DFT results

At the DD-r2SCAN level, interstitial O next to interstitial O in HfZrO4 in Pc (an ordered alloy, in its lowest form at each charge) (remark: not checked against measurements) shows a relaxation volume ΔV_rel of the 0 charge state of 11.9 Å^3, a dE_f/dε for biaxial strain in the (001) plane, tension positive, q = 0 of -102 meV/% and a ∂E_form/∂ε for [100] uniaxial loading with free lateral relaxation, tensile strain positive, charge 0 of -60 meV/%.
At the r²SCAN level, O on C's site next to a vacancy of C in 4H-SiC in P63mc (in its lowest form at each charge) (remark: not checked against measurements) shows a relaxation volume at charge +2, Fermi level at the top of the valence band of -1.3 Å^3, a relaxation volume (charge state +2, electron reservoir at the CBM) of -0.6 Å^3, a biaxial strain coefficient of the formation energy ((001) plane, tensile strain positive) in charge state +2, Fermi energy at the valence-band maximum of 227 meV/%, a lowest slope of formation energy vs. tensile strain among defect orientations, uniaxial stress along [100], charge +2, Fermi level at the valence band maximum of 43 meV/% and a formation energy change per unit tensile strain under [100] uniaxial stress, highest value over orientations, q = +2, EF at the valence band maximum of 115 meV/%.